| compound | symmetry | theory | highest hole effective mass in any crystal direction [m_0] | energy separation to the next band at the valence band maximum [eV] | smallest vertical gap to the next band up among states near the conduction band edge [eV] | minimum energy spacing between the highest and second-highest valence bands near the band edge [eV] | energy of the lowest opposite-spin conduction state above the conduction band minimum [eV] | energy separation between the VBM and the opposite-spin valence band edge [eV] |
|---|---|---|---|---|---|---|---|---|
| LiMgBO3 | C2/c | r²SCAN | 15.03 | 0.33 | 1.64 | 0.04 | 0.00 | 0.00 |